Computed values

r2SCAN meta-GGA predicts that Li$_4$Tl$_3$Pb (space group I4/mmm) has a real part of the dielectric function at 633 nm of -25 and an imaginary dielectric function ε$_2$(633 nm) of 4.5.